Within DFT (PBEsol), SrCaSnO₄ (space group Cmcm) (remark: doubtful: the cell and its end members may not have kept one structure) is found to have a mixing enthalpy with respect to I4/mmm Sr₂SnO₄ and I4/mmm Ca₂SnO₄ of 9.422 meV/atom.